Simulation summary

r²SCAN+U gives MnVO4 (Cm) an incompressibility of 102 GPa.

r²SCAN+rVV10 gives orthorhombic BaSSe<sub>2</sub>Zr (Pnma, No. 62) a volume per atom of 26.3 Å³ per atom.

HSE gives layered LiMoO<sub>2</sub> (R-3m, No. 166) a calculated bandgap energy of 0.00 eV.

r²SCAN predicts that orthorhombic BCo<sub>7</sub>Pd<sub>2</sub> (Cmcm, No. 63) has a volume per atom of 11.3 Å³ per atom.

r²SCAN+rVV10 gives monoclinic AgNiPS<sub>4</sub> (C2, No. 5) a volume per atom of 21.1 Å³ per atom.

r²SCAN predicts that K5TiWO2F11 (Cm) has a calculated bandgap energy of 3.23 eV.

the learned potential PET-MAD, at its own relaxed structure and not DFT's gives hexagonal NTa<sub>3</sub> (P6<sub>3</sub>22, No. 182) a MLIP-relaxed volume of 14.71 Å³ per atom, an E<sub>f</sub> (MLIP energies, MLIP-relaxed geometries) of -0.744 eV/atom and an energy relative to competing phases from a machine-learning potential at its own optimized geometries of 28 meV atom⁻¹.

r²SCAN+rVV10 gives rhombohedral KScTe<sub>2</sub> (R-3m, No. 166) a volume per atom of 31.9 Å³ per atom.